Calculated properties

crystal, space group, case, method, remark, result
A15 trimolybdenum silicide, -, "titanium substituting for silicon, 1 in 8", PBEsol, -, average DOS within approximately ±0.4 eV of the Fermi level 0.527 states/eV per atom
HfRb4Te4, I-42m, "(110) facet, 10.5 Å film", N12, -, IP 3.83 eV
BaP2Pt2, I4/mmm, -, LDA, -, average DOS within approximately ±0.4 eV of the Fermi level 0.442 states/eV per atom
Ti2ZnSn, I4/mmm, "(100) surface, 8.0 Å film", r²SCAN, -, average DOS within approximately ±0.2 eV of the Fermi level 0.980 states/eV per atom
NaLaTl2I6, R3, -, PBEsol, -, ε_∞ (isotropic average) 4.457; long-wavelength refractive index n_∞ averaged over polarisation directions 2.111
AuMg2Sr, Cmcm, "(110) facet, 16.4 Å film", r2SCAN+SOC, doubtful, average DOS within approximately ±0.2 eV of the Fermi level 0.613 states/eV per atom
Ni5Pu, P6/mmm, "gold substituting for nickel (6-fold site), 1 in 30", PBEsol, -, lattice parameter a 4.835 Å; unit cell dimension c 3.922 Å; mean distance between the dopant and its 6 nearest neighbours 2.499 Å; change in average atomic volume 1.943 %
NbTi, I4/mmm, "neutral titanium on the niobium site (site 2 of 2), 32-atom cell, Ti-rich", r2SCAN+D3(BJ), -, energy of formation 0.11 eV
IrRh9Ti2, P4/mmm, "neutral titanium on the iridium site, 48-atom cell", r²SCAN, -, average DOS within approximately ±0.4 eV of the Fermi level 0.803 states/eV per atom
Al3As2InP2, R3m, -, HSE06, -, mean atomic volume 23.0 A^3/atom
Au4Bi2In3Sb3, Cm, -, HSE06, -, average DOS within approximately ±0.4 eV of the Fermi level 0.310 states/eV per atom
AgCu3, Imma, -, HSE06, -, average DOS within approximately ±0.2 eV of the Fermi level 0.239 states/eV per atom